Calculated properties

| Crystal | Symmetry | Functional | Result |
|---|---|---|---|
| triclinic C7H6N6O2 | P-1, triclinic | r2SCAN+rVV10 | hole mass (at 5° from [01−1]) 4.6 m_e; hole mass (at 18° from [101]) 28 m_e |
| rhombohedral F6RhSc | R-3, rhombohedral | r²SCAN | hole mass (in the ab plane) 22 m_e; hole mass (along c) 9.6 m_e |
| monoclinic C12H9N2O5PV | P21/m, monoclinic | r2SCAN+rVV10 | hole mass (along b) 6.2 m_e |
| triclinic Ba3NbO6 | P1, triclinic | r²SCAN | hole mass (at 29° from c) 2.4 m_e; hole mass (at 26° from the normal to the bc plane) 5.7 m_e; hole mass (at 13° from b) 8.4 m_e |
| tetragonal F4KMnRb | I4mm, tetragonal | r2SCAN+U | hole mass (in the ab plane) 27 m_e |
| CuV4O11 | Cm | r²SCAN | hole mass (along b) 3.5 m_e; hole mass (at 32° from the normal to the bc plane) 18 m_e |
| monoclinic Cs2O5Se2 | Cm, monoclinic | r2SCAN+rVV10 | hole mass (along c) 2.7 m_e; hole mass (along b) 13 m_e; hole mass (normal to the bc plane) 18 m_e |
| trigonal Ba3La2Nb2O15Ti2 | P-3m1, trigonal | r²SCAN | hole mass (in the ab plane) 3.5 m_e; hole mass (along c) 14 m_e |